| compound | space group | system | functional | remark | gallium-69 contact hyperfine constant [MHz] | axial hyperfine coupling constant b of ⁶⁹Ga (with A∥ = a + 2b) [MHz] |
|---|---|---|---|---|---|---|
| beta-Ga2O3 | C2/m | Mg on Ga's site next to Mg on Ga's site, charge +1, spin 3/2, on the Ga site with 6 O at a mean 2.00 Å and the Ga site with 6 O at a mean 2.00 Å, about C1 symmetry, nucleus: Ga with 4 O at 1.81 to 1.91 Å, 3.63 Å from the atom with the most spin | DD-PBE0 on HSE06 geometries | the isotropic part lacks core polarization | -26.7 | 0.76 |
| wurtzite GaN | - | Mn–Mg defect pair (Mn_Ga–Mg_Ga), charge +1, spin 1, about Cs symmetry, nucleus: Ga with 4 N at 1.93 to 2.05 Å, 3.19 Å from the atom with the most spin | DD-PBE0 on HSE06 geometries | the isotropic part lacks core polarization | 24.2 | 1.67 |